Calculations on an extra Mo atom in amorphous TeO2 (charge +3, mean over cells' lowest sites) with DFT (r2SCAN) (remark: this method missed its lab check; a learned potential made the glass) yield a distance from Mo to its nearest atom of 1.72 Å.